IrAl (CsCl prototype), Σ5 (310)[001] symmetric tilt GB, Zn on Ir site (replacing Ir at the most compressed boundary site, coverage of one solute atom per 0.85 nm²) was studied in r2SCAN (remark: not checked against measurements), where its energy change on moving the solute from a substitutional site in bulk IrAl to the segregation site equals -0.10 eV.